First-principles data

According to r2SCAN+rVV10, C2H12Ga2N2 in P21/c (+1.5% shear strain between [001] and [010]) (remark: doubtful) has a harmonic mean of the directional hole effective masses of 3.720 mₑ.
According to DFT-PBEsol, discandium carbide in P-3m1 ((0001) in-plane biaxial strain of -1.5%) has an atomic volume of 17.0 A^3/atom.